gas-phase abstraction Pt(MeCp)(CH3)3 + CH3 → Pt(MeCp)(CH2)(CH3)2 + CH4
functional: ωB97X-D3(BJ)
internuclear separation of the reacting C–H bond in the first reactant: 1.10 angstrom
Mayer bond index for the C-H bond that reacts in the first reactant: 0.96
Hirshfeld charge of Pt in the first reactant: 0.49 e
net atomic charge on the first reactant's reaction-site C from Hirshfeld population analysis: -0.22 e

gaseous AlHCl⁺, singlet, cation of: chlorohydridoaluminium
functional: ωB97X-D3(BJ)
internuclear separation R(Al–H): 1.542 angstrom
internuclear separation R(Al–Cl): 1.996 angstrom
∠Cl–Al–H: 180 °

two-atom system of uncharged Zr and Bi in free space, best candidate found for the electronic ground state
functional: scalar-relativistic r²SCAN
HOMO level at 0.8 Å separation: -3.71 eV
HOMO level at 0.9 Å separation: -3.62 eV
HOMO level at 1 Å separation: -3.58 eV
HOMO level at 1.1 Å separation: -3.42 eV
HOMO level at 1.2 Å separation: -3.64 eV
HOMO level at 1.3 Å separation: -4.11 eV

otherwise clean Si0.25Ge0.75(001)-(2×1) strained to the Si lattice constant (−3.0%), reaction Cl* + H* → HCl(g) (recombinative desorption) at neighbouring atoms of two dimers in one row (Si-Cl and Si-H), slab model with a 2.36 nm² lateral cell
functional: RPBE//r²SCAN+rVV10
remark: not checked against measurements; a state with two lone dangling bonds may have a lower, spin-polarized form; one random arrangement of the alloy
ΔE to the non-interacting products (reaction energy): 2.00 eV
reaction energy, final state = products on the surface before desorption: 2.03 eV
desorption energy of the gaseous product: -0.03 eV

gas-phase reaction InMe2(CH2tBu) → InMe2 + CH2tBu
functional: a collision-limit estimate on ωB97M(2)//PBE0-D3(BJ)
remark: not checked against measurements
upper bound on log10(k∞/s⁻¹) at 200 °C: -8.9
upper bound on log10(k∞/s⁻¹) at 300 °C: -3.9
upper bound on log10(k∞/s⁻¹) at 400 °C: -0.3

HfZrO4 (Pc), La substitutional on Zr (La_Zr), polar orthorhombic phase, Hf and Zr in alternate (001) planes, charge +1, spin 1, about C1 symmetry, nucleus: Zr with 7 O at 2.02 to 2.28 Å, 6.76 Å from the atom with the most spin
functional: HSE
remark: a lower, rearranged state exists; the defect's images may have set the spin's place; the isotropic part lacks core polarization
axial hyperfine parameter b of ⁹¹Zr (defined by A∥ = a + 2b): -0.41 MHz

hydrogenated amorphous carbon with 36 atomic percent hydrogen (simulated as C96H54), one CH4 molecule, solute at rest in its lowest-energy site in one amorphous cell, centred 2.63 Å from the nearest atom of the solute-free host, minimum solute–host separation r(H–H) = 2.10 Å
functional: r²SCAN+rVV10
remark: the glass is a bond-switching model
highest harmonic vibrational wavenumber of the guest in the rigid glass: 3150 cm⁻¹
2nd highest harmonic vibrational wavenumber of the guest in the rigid glass: 3140 cm⁻¹
3rd highest harmonic vibrational wavenumber of the guest in the rigid glass: 3110 cm⁻¹
4th highest harmonic vibrational wavenumber of the guest in the rigid glass: 3000 cm⁻¹
5th highest harmonic vibrational wavenumber of the guest in the rigid glass: 1540 cm⁻¹
6th highest harmonic vibrational wavenumber of the guest in the rigid glass: 1530 cm⁻¹

amorphous Al2O3 surface with OH at an areal density of 7.2 nm⁻², S atom (bonded to O and Al of the surface; accepting an H bond from O) of reacted atomic S (turned into HOS (with OH from the slab, on Al)), areal coverage of 0.90 per square nanometer
functional: r²SCAN ΔSCF on r²SCAN+rVV10 geometries
remark: not checked against measurements; one small patch, and a learned potential made the glass; the surface is metastable, as it has a lower form; other products may be lower
initial-state S 2p3/2 chemical shift referenced to S bonded to 2 H atoms in the free H2S molecule: 0.05 eV